- nickel monoaluminide [P2₁3]: PET-OMAD-S (machine-learned potential) aggregate compressional wave velocity V_P 6.599 km s⁻¹, transverse wave speed c_T in a polycrystalline solid 3.640 km s⁻¹, Θ_D (elastic) 527.5 K
- RhZn7 [Fm-3m], on the lattice of RhPd7: PBEsol aggregate compressional wave velocity V_P 4.072 km s⁻¹, transverse wave speed c_T in a polycrystalline solid 2.007 km s⁻¹, Θ_D (elastic) 275.9 K